DFT results

[PBEsol] tetragonal Ni2PdPt2Ru in #123: volume = 13.2 Å^3/atom
[MACE-MPA-0 (machine-learned potential)] tetragonal Co7IrTi8 in #139, pressurized to 12 GPa: volume = 12.7 Å^3/atom